Computed values

With r2SCAN, we obtain for the (100) facet of Cu3O6V in Cmc2_1 (7.9 Å film) a surface formation energy of 0.5 J m⁻².

With LDA, we obtain for a (110) film of MnNi2Al3 (about 8 Å thick) a net magnetization of 0.4 Bohr magnetons per atom.

With LDA, we obtain for the (101) facet of Sb3Ti5 in I4/mcm (7.2 Å film) a DOS within ~0.2 eV of E_F of 1.174 states/eV per atom.

With PET-OMAD-S+D3(BJ) (machine-learned potential), we obtain for digallium pentatelluride (Ga2Te5) in C2/m a mean atomic volume of 28 Å³/atom.

With r2SCAN+rVV10, we obtain for a sheet of ScTl5S4 in C2/m (1 layer) an IP of 4.5 eV.

With rVV10, we obtain for cadmium iodide (CdI2) in P-3m1 a m_h* (harmonic average over directions) of 1.653 m0.

Calculations on the point defect Na_{Mg} (6-fold site) in majindeite (Mg2Mo3O8) (1 in 4) with r2SCAN+D3(BJ) (remark: doubtful: this method may have relaxed the cell to another structure than the given one) yield an energy of substitution of 2.5 eV.

With LDA, we obtain for the (10-11) facet of Ge6Mn6Y in P6/mmm (7.7 Å film) a DOS within ~0.2 eV of E_F of 0.900 states/eV per atom, a spin polarization near the Fermi level of -26.81 % and a maximum site-projected spin moment of 3.871 Bohr magnetons.